Within DFT-r2SCAN, Sb2Sc in P4/nmm, No. 129 is found to have an elastic stiffness coefficient c33 of 125.0 GPa, an elastic stiffness coefficient c44 of 1.46 GPa, a highest Γ-point phonon frequency of the simulation cell of 204.9 1/cm, a Poisson's ratio from the Hill-averaged bulk and shear moduli of 0.392, a polycrystalline longitudinal elastic wave velocity vl of 3.782 km/s and an aggregate shear-wave velocity VS of 1.595 km/s. Within rev-vdW-DF2, Mo3S4Te2 in P3m1 is found to have an atomic volume of 20.7 Å³/atom. Within SevenNet-0 (machine-learned potential), Al4InN2Sb3 in R3m, No. 160 (remark: doubtful: it relaxed to a cell whose proportions differ from the given one's by over 8%) is found to have an atomic volume of 21.8 Å³/atom. Ba2HfO6Ta in P4/mmm, No. 123 ((110) biaxial strain, ε = -2%) was studied in MACE-MPA-0 (machine-learned potential), where its atomic volume equals 14.1 Å³/atom. CaCdHP in P63mc, No. 186 ((0001) biaxial strain, ε = +2%) was studied in DFT (LDA), where its electron effective mass m* equals 0.16 m_e. CsF6Ta in R-3, No. 148 was studied in DFT-PBEsol, where its atomic volume equals 26.4 Å³/atom. Within PET-OMat-S (machine-learned potential), CdGaNi4Ti2 in P4/mmm, No. 123 is found to have an E_form of -0.25 eV/atom. Within SevenNet-l3i5+D3(BJ) (machine-learned potential), Bi2O8PTa in P2/c, No. 13 (remark: without LO-TO splitting) is found to have a highest Γ-point phonon frequency of 964 1/cm. FeTl3 in P42/mnm, No. 136 was studied in DFT-r2SCAN, where its atomic volume equals 25.0 Å³/atom. Within DFT-r2SCAN, AlInTe2 in Cm, No. 8 (+3% [100] uniaxial strain) is found to have an atomic volume of 33.2 Å³/atom. Within DFT (LDA), Co5Fe4 in I4/mmm, No. 139 is found to have a density of states within about 0.2 eV of the Fermi energy of 1.059 states/eV per atom, a spin polarization P close to the Fermi level of -72.33 % and a largest single-site spin moment (m_max) of 2.594 Bohr magnetons. Ba2AgLiTe2F2 in P-4m2 (+2.25% shear strain between [001] and [100]) was studied in evGW@r2SCAN, where its theoretical band gap equals 3.70 eV. Within DFT (LDA), Co2PdSe4 in P-1 (C2/m order) is found to have a density of states within about 0.4 eV of the Fermi energy of 0.764 states/eV per atom. Within PBEsol+DMFT, LiCoF4 in Cmmm (remark: not the ground state) is found to have a maximum long-time d-shell magnetic moment in the paramagnetic phase of 3.805 Bohr magnetons and a max. instantaneous d moment of 3.827 Bohr magnetons. FeNiAl2 in P4/mmm was studied in EAM (force field), where its compression modulus equals 89 GPa. Mn4Ti5W in P4/mmm, No. 123 (under 4 GPa pressure) was studied in DFT-r2SCAN, where its elastic stiffness coefficient c33 equals 300.7 GPa, its elastic stiffness coefficient c44 equals 46.94 GPa, its Poisson's ratio from the Hill-averaged bulk and shear moduli equals 0.382, its polycrystalline longitudinal elastic wave velocity vl equals 5.939 km/s, its aggregate shear-wave velocity VS equals 2.594 km/s and its θD^el equals 367.8 K. Within WC, Cu2InRh in Pmm2, No. 25 is found to have a density of states within about 0.2 eV of the Fermi energy of 0.454 states/eV per atom. HfZr2C2 in Immm was studied in AM05, where its density of states within about 0.2 eV of the Fermi energy equals 0.447 states/eV per atom. Within DFT-r2SCAN, Cu2FeRh in P4/mmm, No. 123 is found to have a net spin moment of 1.04 μ_B/atom. Within TM, AlNb2O8V in Cm, No. 8 (FM) is found to have a largest single-site spin moment (m_max) of 1.711 Bohr magnetons. Within DFT (LDA), Mg2Pb5S5Se2 in R3m, No. 160 (remark: doubtful: the gap is so narrow that the bands may be inverted) is found to have an electron effective mass m* of 0.27 m_e. Within PET-OMat-S (machine-learned potential), La5PSb4 in I4/mmm (+2.4% biaxial strain in the (001) plane) is found to have a ΔE vs. the undeformed cell of 15.17 meV atom⁻¹ and a ⟨σ∥⟩ (tension positive) of 2.820 GPa. Within DFT-HSE06, Sc4TaP5 in Immm is found to have a theoretical band gap of 0.00 eV. Within DFT (LDA), C4N5S3 in P-1, No. 2 (under 2 GPa pressure) is found to have a density of states within about 0.4 eV of the Fermi energy of 0.163 states/eV per atom. HgS2SeZn2 in R3m, No. 160 was studied in Stillinger-Weber (force field), where its atomic volume equals 22.3 Å³/atom. HfSi2 in P6222, No. 180 (at the lattice parameters of TiSi2) was studied in DFT-HSE06, where its density of states within about 0.2 eV of the Fermi energy equals 0.253 states/eV per atom. Nb4Mo3Ru2 in P-3m1 was studied in PET-OMat-S (machine-learned potential), where its atomic volume equals 16.4 Å³/atom. Within DFT-PBEsol, Ca4Pb2Zn in R-3m, No. 166 (remark: without LO-TO splitting) is found to have a highest Γ-point phonon frequency of 172 1/cm. Within DFT-r2SCAN, CuS4W in P2/c, No. 13 (under 6 GPa pressure) is found to have a largest Cu–ligand distance in the first coordination shell of 2.447 Å and a volume change of -8.277 %. MgMnRh2 in Fm-3m, No. 225 (at the lattice parameters of MgTaRh2) was studied in LAK, where its theoretical band gap equals 0.00 eV. Within r2SCAN+D3(BJ), BrC6Cl2N3O6 in C2, No. 5 (under 1.5 GPa pressure) (remark: doubtful) is found to have a direction-averaged hole mass mh (harmonic mean) of 1.906 m_e. RbReO3Cl in P21/m was studied in DFT-PBEsol (remark: doubtful: it relaxed to a cell whose proportions differ from the given one's by over 8%), where its E_form equals -1.47 eV/atom.